DFT results

According to r2SCAN+D3(BJ), Sn2SiGeSe8 (P-1) has a highest Γ-point phonon frequency of the simulation cell of 348.0 cm^-1 and an alloy formation enthalpy from the C2/m parent compounds SnGeSe4 and SnSiSe4 of -0.072 meV atom⁻¹. According to DFT-LDA, Ni2Cu2Al (I4/mmm) ((001) biaxial strain, ε = -1%) has an average DOS within approximately ±0.2 eV of the Fermi level of 0.419 states/eV per atom. At the HISS level, LiMgCuSn (F-43m) shows a νH of 0.258, a longitudinal wave speed cL in a polycrystal of 4.497 km/s, a transverse acoustic velocity vT in polycrystalline form of 2.569 km/s and a θD from the mean sound velocity of 332.7 K. According to optB88-vdW, Mg2Zn3S4Te (R3m) ((0001) biaxial strain, ε = +1.5%) has a computed energy band gap of 0.24 eV. According to GGA-PBEsol, ZnAgRhH6 (F-43m) has a direction-averaged hole mass mh (harmonic mean) of 0.679 m0. At the HISS level, YNiAs (P-6m2) shows a volume of 18.0 Å³/atom. At the GW (G₀W₀@r2SCAN) level, GaBNP (Pmc2_1) (-1.2% uniaxial deformation along [100]) shows a computed energy band gap of 1.37 eV. According to LDA (VWN), Ru (Fm-3m) has an average DOS within approximately ±0.2 eV of the Fermi level of 1.062 states/eV per atom and a mean carrier speed at the Fermi energy of 6.910 10⁵ m/s. At the r2SCAN0 level, InAlGa2As2Sb2 (Pm) shows a computed energy band gap of 1.57 eV. At the r²SCAN level, RbKCaSnO4 (P2/m) ((001) biaxial strain, ε = +3%) (remark: doubtful: two programs disagree under PBEsol) shows an elastic strain energy of 16.82 meV atom⁻¹. According to r2SCAN+SOC, Cs2Y2MgZnSe6 (Amm2) (remark: doubtful: it includes the strain energy of another functional's geometry) has a formation enthalpy of -1.76 eV/atom. According to GGA-PBEsol, W2PtRu (Amm2) (remark: without LO-TO splitting) has a highest phonon wavenumber at q = 0 (without LO–TO splitting) of 228 cm^-1.